- CaCoSn$_{2}$O$_{6}$ [C2/c, No. 15]: PBE+U formation energy -2.16 eV per atom
- ordered Si$_{0.5}$Sn$_{0.5}$ [P3m1, No. 156]: PBE (remark: doubtful: it includes the strain energy of another functional's geometry) formation energy 0.18 eV per atom